Calculated properties

compound & space group & functional & mixing energy relative to LiTaO$_{3}$ and LiNbO$_{3}$ in the R3c structure [meV per atom] \\
\hline
rhombohedral Li$_{2}$TaNbO$_{6}$ & R3, rhombohedral & DFT-PBE & 2.261 \\